compound & space group & case & functional & remark & ΔH$_{f}$ [eV atom⁻¹] & measured \\
\hline
HfAlC2 & P4/mmm & - & DFT (PBE) & - & -0.07 & - \\
PtTiSSe$_{3}$ & P3m1 & - & PET-MAD-S 1.6 (machine-learned potential) & doubtful: it includes the strain energy of another functional's geometry & -0.92 & - \\
WMoO6 & Fm-3m & - & r2SCAN meta-GGA & - & -2.14 & - \\
NaFeO2 & P41212 & started as P41212 & DFT (PBEsol) & not the ground state & -1.38 & NaFeO2 (phase not stated): formation enthalpy = -706.1 kJ/mol (298.15 K) \\